Crystal; Space group; Case; Method; Remark; Result
GaN; F-43m; interstitial Na at the intrinsic stacking fault on (111), charge +1; PBEsol on r2SCAN geometries; not checked against measurements; minimum segregation energy over sites in the planar fault, for the side of the polar fault on which the defect has the lower energy, negative if bound to the fault -0.784 eV
B in place of one Co atom 0.1 Å below the Co/Si-terminated CoSi(100) surface; -; -; rev-vdW-DF2; this method missed its lab check on pure metals; segregation energy relative to the equivalent site 4.3 Å below the surface (negative if this site is favored) -1.99 eV
SiC; P63mc; substitutional Ti on the Si site at the (4,1) stacking fault on the (0001) plane, polytype 4H, Zhdanov numbers along the outward normal of the Si face, net charge 0; HSE06 on r2SCAN geometries (VASP); not checked against measurements; "segregation energy E_seg from a cubic site in the bulk to the site nearest the stacking-fault plane (negative values indicate attraction) 0.085 eV; segregation energy at the most favorable site near the fault (relative to the bulk cubic site, negative if bound) 0.006 eV"
Ru; P63/mmc; Cu replacing Ru at the peak of the γ-surface path for a 1/3[1-100] displacement on (0001); DFT-r2SCAN; "not checked against measurements; the reference site may not be converged"; "E_seg at the site nearest the fault plane, negative for binding -0.513 eV; Δγ per 1% of sites (dilute random solution estimate) -21.7 mJ/m²"
Cu; Fm-3m; Ir_Cu at the (111) extrinsic stacking fault; DFT-r2SCAN; not checked against measurements; "E_seg at the site nearest the fault plane, negative for binding 0.027 eV; ΔE_seg (most favorable site near the fault, negative = segregation favored) 0.009 eV"
BN; F-43m; Sc substituting for B at the (111) coherent twin boundary, ortho-twin, in the 0 charge state; DFT-r2SCAN; not checked against measurements; "E_seg at the site nearest the fault plane, negative for binding -0.124 eV; ΔE_seg (most favorable site near the fault, negative = segregation favored) -0.576 eV; Δγ per 1% of sites (dilute random solution estimate) -13.3 mJ/m²"
Mo; Im-3m; Se on Mo's site at the coherent twin boundary on (112); RPBE on r2SCAN geometries; not checked against measurements; "E_seg at the site nearest the fault plane, negative for binding -0.233 eV; ΔE_seg (most favorable site near the fault, negative = segregation favored) -0.438 eV"
AlN; P63mc; lithium interstitial at the I1 intrinsic stacking fault on the (0001) plane, charge state +1; DFT-r2SCAN; not checked against measurements; minimum segregation energy over sites in the planar fault, for the side of the polar fault on which the defect has the lower energy, negative if bound to the fault -0.247 eV
Si; P63/mmc; substitutional titanium atom occupying the silicon site at the (0001) stacking fault of type I3 (T2), charge state 0; HSE06 on r2SCAN geometries (VASP); not checked against measurements; "E_seg at the site nearest the fault plane, negative for binding 0.074 eV; ΔE_seg (most favorable site near the fault, negative = segregation favored) 0.062 eV"